HSE06 gives C on Si's site near the interface of nitrided SiO2 on the polar faces of 4H-SiC (1.1 Å into the 4H-SiC from interface 2, the C face, (000-1), of 4H-SiC against nitrided SiO2, at a site bonded to 2 C + 2 N) (remark: one site in one model; this method missed its lab check) an isotropic C-13 hyperfine coupling of the atom with the largest spin density, charge state -1 of 104.0 MHz.